We ran DFT-r2SCAN on rhombohedral MgRh$_2$Zn$_2$Ga$_2$ (space group R$\bar{3}$m) and found that its magnitude of e²qQ/h at the Ga site is 39.7 MHz and its highest NQR transition frequency for Ga is 19.9 MHz.
When SrIrInGa (space group R3m) is calculated with DFT-r2SCAN, the magnitude of e²qQ/h at the In site is 109 MHz, the highest NQR transition frequency for In is 18.2 MHz, the EFG V$_{zz}$ (Ga) is 15.2 ×10²¹ V/m², the electric field gradient asymmetry η at the gallium nucleus is 0.00, the magnitude of e²qQ/h at the Ga site is 63.0 MHz and the highest NQR transition frequency for Ga is 31.5 MHz.
When RbLiTl2Se2 (space group Pmc21) is calculated with r²SCAN+rVV10, the magnitude of e²qQ/h at the Li site is 0.253 MHz and the highest NQR transition frequency for Li is 0.127 MHz.
When monoclinic K$_3$CuZn$_2$F$_9$ (space group C2/m) is calculated with r²SCAN+U, the magnitude of e²qQ/h at the Zn site is 4.24 MHz and the highest NQR transition frequency for Zn is 1.27 MHz.